Computed values

1. [SnI(H2O)5]⁺ in aqueous solution, pentagonal pyramidal, singlet: B3LYP-D4/C-PCM with no outer waters (remark: a structure keeps a stray imaginary mode) bond distance between Sn and I 2.928 angstrom, min. Sn–water bond length 2.538 angstrom, length of the longest tin–water bond 2.744 angstrom